Simulation summary

zinc-blende gallium monoarsenide in F-43m, no. 216, tungsten interstitial defect, charge-state-specific ground-state geometry | DD-r²SCAN | charge-state transition level (+/0) referenced to the VBM: 0.91 eV | pressure coefficient of the (+1/0) transition level relative to the valence band maximum: -13 meV/GPa | pressure coefficient of EC − ε(+1/0): 127 meV/GPa
amorphous multicomponent oxide with In, Ga and Zn cations in a mole ratio of 3:2:1, O atom (bonded to 1 In and 2 Ga at 1.84 to 2.13 Å), quenched, defect-free, sample ID 2 | LAK on r²SCAN geometries (remark: such values missed their lab check; a learned potential made the glass) | ¹⁷O quadrupole coupling constant (C_Q): -4.43 MHz
isolated neutral P–La atom pair, in the lowest electronic state located | scalar-relativistic r²SCAN | HOMO level at 0.25 Å separation: -3.71 eV | HOMO level at 0.3 Å separation: -3.33 eV | HOMO level at 0.35 Å separation: -3.60 eV | HOMO level at 0.4 Å separation: -3.75 eV | HOMO level at 0.45 Å separation: -3.73 eV | HOMO level at 0.5 Å separation: -4.26 eV
H* on β-Si3N4(10-10) covered with 4.5 NH2 and 4.5 NH per nm², 0.76 adsorbates per nm² | RPBE-D3//r²SCAN+rVV10 (remark: not checked against measurements; a self-trapped state could be lower) | electronic adsorption energy ΔE_ads, exothermic negative: -0.42 eV | adsorption energy referenced to half a gas-phase H2 molecule: 1.87 eV
CN adsorbed on Cu(111), supercell area of 0.9 nm² | r²SCAN+rVV10//rev-vdW-DF2 (remark: the surface itself rearranges; at best metastable in rev-vdW-DF2) | adlayer formation energy per adsorbate at 6.7 nm⁻², from CH4(g), NH3(g) and H2(g): 3.02 eV
amorphous SiO2 surface bearing 4.1 OH per square nanometer, etch step (*O)2Si(OH)2 + HF(g) → (*O)SiF(OH)2 + *OH (HF breaking the Si-O back bond; once the site has reacted with 1 H2O), scission of the 1.63 Å bond at the Si with starting Si-O bonds of 1.61, 1.63, 1.63 and 1.63 Å, in-plane cell area 1.45 nm² | r²SCAN+rVV10 (remark: this method missed its lab check on barriers; one patch of a glass that a learned potential made; one site of one small amorphous model; the surface is metastable, as it has a lower form) | barrier height ΔE‡ above the adsorbed pre-reaction complex: 1.28 eV | ΔE‡ measured from the separated reactants: 0.63 eV | ΔE‡_rev: 1.07 eV
Al(100) slab, initially bare, with O surface coverage of 6.3 atoms per square nanometre, reaction 1/2 O2(g) → O(surface), 1.27 nm² supercell | rev-vdW-DF2//r²SCAN+rVV10 (remark: r2SCAN+rVV10 missed its lab check; a rebuilt layer, which a real surface needn't reach) | mean reaction energy between zero coverage and this coverage: -4.71 eV | mean energy of reaction for raising the coverage from 3.1 per nm² to this value: -4.84 eV
the gas-phase ion-pair formation e⁻ + CrOF4 → CrF4⁻ + O⁺ + e⁻ | PBE0-D3(BJ)//ωB97X-D3(BJ) (remark: not checked against measurements) | reaction threshold energy from thermochemistry at 0 K: 11.91 eV
monoclinic HfO2(-111) with hydroxyl coverages of 2.3 OH/nm² (terminal) and 2.3 OH/nm² (bridging), reaction O-H* + O-Hf(OMe)3* → (O)2Hf(OMe)2* + MeOH (later ligand exchange; following O-H* + Hf(OMe)4 → O-Hf(OMe)3* + MeOH; the grafted Hf is bonded to two O of the surface), 1.31 nm² supercell | RPBE//r²SCAN+rVV10 (remark: not checked against measurements) | energy change of reaction, final state = separated products: 2.78 eV | reaction energy to separated products at the most favourable site found: 1.26 eV | reaction energy to the adsorbed products, before desorption: 2.05 eV | E_des of the gaseous product: 0.73 eV
AlN(0001) with 0.75 ML OH and 0.25 ML H2O together capping every top Al atom, surface O atom (bonded to 2 H and Al; donating 2 H bonds to O; level with the surface's top heavy atom; one of 3 alike) | r²SCAN+rVV10 (remark: the slab has an unscreened polarization field; the surface is metastable, as it has a lower form) | shortest O-H bond distance: 1.00 Å | longest O–H bond length: 1.03 Å | O-Al bond distance: 1.84 Å | min. donated HB length (H···O): 1.61 Å
amorphous In-Zn oxide (In:Zn = 1:3), O atom (bonded to 2 In and 2 Zn; 2.75 Å from the defect) at interstitial H (charge +1; as a hydroxyl; nearest metals Zn at 2.1 Å, Zn at 2.4 Å, In at 2.6 Å, In at 2.7 Å and Zn at 2.7 Å) | LAK on r²SCAN geometries (remark: such values missed their lab check; a learned potential made the glass; includes a lasting rearrangement of the glass) | ¹⁷O quadrupole coupling constant (C_Q): 2.24 MHz
bare W(110) slab, bis(cyclopentadienyl)dimethylhafnium adsorbed on a full inhibitor layer of butylphosphonic acid (bound by BuPO3H2 → PC4H10O3* + ½ H2; 5.4 per nm²), less one molecule per cell,, surface cell area 1.48 nm² | transition-state theory on optB88-vdW//r²SCAN+rVV10 (remark: not checked against measurements; its electronic state is in doubt; the reference layer relaxed to a lower form; with estimated vibrations) | decadic logarithm of the molecular desorption rate constant in s⁻¹ at 150 °C: 11.1 | decadic logarithm of the molecular desorption rate constant in s⁻¹ at 250 °C: 12.4
amorphous multicomponent oxide with In, Ga and Zn cations in a mole ratio of 2:1:1, Ga atom (bonded to 4 O; 3.68 Å from the defect) at an O vacancy (charge +2; the missing O was bonded to 2 In and 1 Ga; nearest metals In at 2.2 Å, Ga at 2.7 Å, Zn at 2.7 Å, In at 2.7 Å and Zn at 3.0 Å) | HSE06 on r²SCAN geometries (remark: such values missed their lab check; a learned potential made the glass) | ⁷¹Ga quadrupolar coupling constant C_Q: -21.0 MHz
a single W adatom on bare RuO2(110), including any reaction with the surface | GGA-PBEsol (remark: the same calculation in r2SCAN+rVV10 missed its lab check; it reacts with the surface, and a lower structure may well be missing; the slab's magnetism may be an artefact) | binding energy relative to the free atom (positive = bound): 10.17 eV
aqueous reaction SiH2(SiH3)-OH + H3PO4 (Si–O cleavage, silicon cluster model), 3 extra explicit H2O, [etchant] = 1 M, associative pathway | PBE0-D3(BJ)/SMD//B3LYP-D4 (remark: this method missed its lab check; the change with temperature is unreliable) | log10 of the Eyring rate constant per bond (s⁻¹) at 80 °C and 1 M etchant: 4.0 | log10 of the Eyring rate constant per bond (s⁻¹) at 160 °C and 1 M etchant: 4.0
an N vacancy near the interface of Si3N4 on the polar faces of GaN, 5.3 Å into the amorphous Si3N4 from interface 2, the N face, (000-1), of GaN against Si3N4, at a site bonded to 3 Si | HISS (remark: one site in one model; the glass itself may hold the carrier; the same calculation in HSE06 missed its lab check) | ε(0/-1) − E_VBM, GaN: 3.08 eV
hexagonal GaN (P63mc) with Te substituting for 2.78% of the N atoms (1.2×10²¹ cm⁻³), periodic dopants in charge state q = 0, undoped lattice parameters from r2SCAN, w/o SOC | r²SCAN (remark: not checked against measurements) | ΔEC on doping (host-core aligned): -0.045 eV | band-unfolding weight of the CBM state: 93 % | Te contribution to the conduction band minimum: 0.7 %
amorphous InGaZnO4 bearing 6.9 OH per nm², with adsorbed CO, coverage 0.86 per nm², reacted: CHO2 (with OH from the surface, on In and Zn) | rev-vdW-DF2//r²SCAN+rVV10 (remark: not checked against measurements; one small patch, and a learned potential made the glass; the surface is metastable, as it has a lower form; other products may be lower) | E_ads for reactive adsorption from the gas phase (negative if exothermic): -0.46 eV
CsCl-type rhodium aluminide | GGA-PBEsol (remark: not checked against measurements) | specific Sharvin conductance, (001) plane: 0.481 ×10¹⁵ S/m² | specific Sharvin conductance, (110) plane: 0.423 ×10¹⁵ S/m² | specific Sharvin conductance, (111) plane: 0.430 ×10¹⁵ S/m² | ballistic conductance per area, mean over all planes: 0.443 ×10¹⁵ S/m²
isolated neutral Mg–Ca atom pair, lowest state identified, spin-unrestricted SCF | scalar-relativistic r²SCAN | ⟨S²⟩(R = 0.4 Å): 0.00 | ⟨S²⟩(R = 0.45 Å): 2.00 | ⟨S²⟩(R = 0.5 Å): 2.00 | ⟨S²⟩(R = 0.6 Å): 2.01 | ⟨S²⟩(R = 0.7 Å): 2.02 | ⟨S²⟩(R = 0.8 Å): 1.00
gaseous BMe2(SiH3) | PBE0-D3(BJ) | total dipole moment: 1.36 D | HOMO energy, E_HOMO: -7.60 eV | calculated HOMO–LUMO gap: 6.27 eV | ZPVE: 263.8 kJ/mol | standard molar entropy at 298 K: 356 J/(mol K) | ω of the strongest IR band (harmonic): 2193 cm-1
gas-phase dissociation Bi(OtBu)⁻ → Bi + OtBu⁻ | ωB97M-V//ωB97X-D3(BJ) (remark: not checked against measurements) | dissociation energy D_0: 1.85 eV
Cu monomer on Mo(110) with a quarter of the first-layer atoms replaced by Pb | RPBE (remark: not checked against measurements; the added element's arrangement is assumed) | hopping barrier along the easiest diffusion direction: 0.622 eV
NiI2 adsorbed on Ni-terminated δ-Ni2Si(100) (axes b < a < c) | detailed balance with unit sticking on rev-vdW-DF2 (remark: this method missed its lab check on binding energies; some starts fell apart, so it may be short-lived) | base-10 logarithm of the desorption rate constant in s⁻¹ at 200 °C: -32.0 | base-10 logarithm of the desorption rate constant in s⁻¹ at 300 °C: -23.4 | base-10 logarithm of the desorption rate constant in s⁻¹ at 400 °C: -17.3